DFT results

Calculations on Ga substituting for Mn (GaMn) in CuMnTe3Y (Cmcm) (1-in-6 replacement) with r2SCAN+rVV10 yield a near-Fermi-level density of states (DOS, window half-width ≈ 0.4 eV) of 0.211 states/eV per atom, a spin polarization ratio near the Fermi energy of 54.23 %, a total magnetic moment per cell of 24.11 μB and a largest single-site spin moment (m_max) of 4.378 μB. With DD-PBE0, we obtain for HgMgTe4Zn2 (P3m1) a theoretical maximum gap around the Fermi energy of 1.185 eV and a theoretical electronic gap between occupied and empty levels of 1.185 eV. With hybrid DFT (HSE06), we obtain for CaMgN3Ta (P21/m) a formation energy per atom of -1.2 eV/atom. With mBEEF, we obtain for CHf2 (R-3m) a near-Fermi-level density of states (DOS, window half-width ≈ 0.2 eV) of 0.570 states/eV per atom and an average v_F of 3.931 10⁵ m/s. With DFT (r2SCAN), we obtain for Sn substituting for Bi (SnBi) in BiP2Sr4 (I-42d) (25% Sn substitution) a near-Fermi-level density of states (DOS, window half-width ≈ 0.4 eV) of 0.645 states/eV per atom. Calculations on CoMo6 (I4/mmm) with PBEsol+DMFT yield a max. long-lived d moment (PM state) of 1.005 μB, a largest unscreened (instantaneous) d-shell local moment of 1.782 μB and a quasiparticle mass renormalization of 1.871. With DFT (PBEsol), we obtain for CaO5V2 (P21/m) (remark: doubtful: it relaxed to a cell whose proportions differ from the given one's by over 8%) a theoretical maximum gap around the Fermi energy of 2.466 eV and a theoretical electronic gap between occupied and empty levels of 0.420 eV. With DFT (PBEsol), we obtain for Na2UO3 (C2/m) a net magnetization of 0.3 μ_B/atom. With DFT-LDA, we obtain for the (100) surface of HPN2 (P212121) (7.0 Å film) a CBM depth below vacuum of 4.1 eV. With PET-OMAD-S (machine-learned potential), we obtain for P substituting for Te (PTe) (site 1 of 2) in Se4Ta2Te2W (P3m1) (1-in-8 replacement) (remark: doubtful: it includes the strain energy of another functional's geometry) a ΔE_sub of 0.3 eV. Calculations on Mn substituting for Li (MnLi) in BBaLiO3 (P21/c) (1-in-4 replacement) with DFT (r2SCAN) yield a total magnetic moment per cell of 4 μB and a largest single-site spin moment (m_max) of 3.785 μB. Calculations on the O4VW(100) surface (P-421m) (film thickness 9.4 Å) with rMS-RPBEl yield a theoretical E_g of 0.0 eV. With OFR2, we obtain for Co4Mn2PbSb (P4/mmm) a net magnetization of 1.4 μ_B/atom. Calculations on a (001) film of VSiO3 (about 10 Å thick (on the ordered crystal's own axes), with Se for the outermost O) with HISS yield a largest single-site spin moment (m_max) of 2.404 μB. With r2SCAN+D3(BJ), we obtain for a 2D sheet of S4Sb6Te5 (C2/m) (1 ML) a formation energy per atom of -0.1 eV/atom. Calculations on the NiRuSc2(110) surface (P4/mmm) (film thickness 11.2 Å) with DFT (r2SCAN) yield an average nearest-neighbour interatomic distance of 2.672 Å, a slab thickness between the outermost nuclei of 9.044 Å and a shortest interatomic distance of 2.575 Å. Calculations on the (110) surface of MnIrCoAl (F-43m) (10.3 Å film) with DFT (r2SCAN) yield a near-Fermi-level density of states (DOS, window half-width ≈ 0.2 eV) of 0.582 states/eV per atom, a spin polarization ratio near the Fermi energy of 6.35 % and a largest single-site spin moment (m_max) of 3.873 μB. Calculations on a neutral Rh vacancy in Ca2RhZn3 (R-3m) (24-atom cell, from the pure elements) with DFT (PBEsol) yield a formation enthalpy of 2.1 eV. Calculations on a 2D sheet of Hf2SSe3 (P2/m) (2-layer) with PET-OMat-S+D3(BJ) (machine-learned potential) yield a cleavage energy E_cl of 0.4 J m-2. With PBEsol+D3, we obtain for Bi substituting for Si in SnSiO4 (Cmmm) (1 in 4) (remark: doubtful) a total magnetic moment per cell of 0.130 μB and a largest single-site spin moment (m_max) of 0.028 μB. With DFT (r2SCAN), we obtain for Ba3Bi4Sc2 (C2/m) an aggregate shear-wave velocity V_S of 1.452 km s⁻¹ and a θ_D from elastic constants of 141.0 K. With DFT (PBEsol), we obtain for Ga substituting for Cd (GaCd) (next to 4 S) in Cd3Mg2S4Te (I-4m2) (1-in-15 replacement) a ΔE_sub of 0.9 eV. Calculations on a neutral N interstitial in Sc8CN3S3 (R-3m) (30-atom cell) with DFT (r2SCAN) yield a maximum host-atom displacement of 0.188 Å. Calculations on the (100) surface of YAu2Ga2 (I4/mmm) (6.0 Å film) with DFT (PBEsol) yield a surface formation energy of 1.3 J m-2. Calculations on Ge substituting for Ga (GeGa) (site 3 of 4) in AsGa2Sb (Pmn21) (1-in-16 replacement) with PET-OMAD-S (machine-learned potential) yield a ΔE_sub of 0.7 eV. With DFT (r2SCAN), we obtain for a neutral Mn monovacancy (VMn) in Au5CuMn (P4/mmm) (periodic cell with 28 atoms) a near-Fermi-level density of states (DOS, window half-width ≈ 0.4 eV) of 0.238 states/eV per atom, a spin polarization ratio near the Fermi energy of 7.46 %, a total magnetic moment per cell of 14.48 μB and a largest single-site spin moment (m_max) of 4.327 μB. Calculations on wolframite-type InO4V with CAM-B3LYP yield a theoretical maximum gap around the Fermi energy of 6.160 eV and a theoretical electronic gap between occupied and empty levels of 6.160 eV. Calculations on the Co3Ir2Rh(11-20) surface (P3m1) (film thickness 7.9 Å) with hybrid DFT (HSE06) yield a theoretical E_g of 0.0 eV. Calculations on Ge5O16Si3 (P1) with DFT (PBEsol) yield a formation energy per atom of -2.1 eV/atom. Calculations on the Cu2YZn(100) surface (Pnma) (film thickness 3.4 Å) with r2SCAN+SOC yield a surface formation energy of 1.4 J m-2. With optB88-vdW, we obtain for the RhRu4Ti5(110) surface (P4/mmm) (film thickness 8.6 Å) a near-Fermi-level density of states (DOS, window half-width ≈ 0.2 eV) of 0.708 states/eV per atom. Calculations on Al5GaS6 (Cm) with r2SCAN+D3(BJ) yield a mass density of 2.514 g/cc, an average nearest-neighbour interatomic distance of 2.305 Å, a b of 3.573 Å, a c-axis length of 9.440 Å, a ∠(a, c) of the conventional cell of 104.7 degrees and a mean Ga–neighbor distance (4 nearest neighbors) of 2.386 Å.